1. Al₂NP (P4/mmm, No. 123): RPA@r²SCAN (remark: doubtful: the cell and its end members may not have kept one structure) enthalpy of mixing ΔH_mix from the Fm3̄m end members AlN and AlP 630.0 meV atom⁻¹